Computed values

When La₃YAs₄ (space group Pm3̄m) is calculated with DFT (PBEsol), the density is 6.103 g/cm³, the mean distance to the nearest neighbour is 3.014 Å, the lattice constant a is 6.029 Å, the mean distance from Y to its 6 nearest neighbours is 3.014 Å and the mean distance from La to its 6 nearest neighbours is 3.014 Å.